formula & symmetry & system & theory & remark & ZFS parameter D (spin-spin only) [MHz] & magnitude of the spin-spin contribution to the fine-structure parameter E [MHz] \\
\hline
alpha-Al2O3 & R-3c, rhombohedral & C(O)–Si(Al), charge state +1, total spin 1, approximate point group C1 & PBEsol on HSE06 geometries & such values missed their lab check; not corrected for spin contamination; values under 150 MHz may be the supercell's & 18550 & 137 \\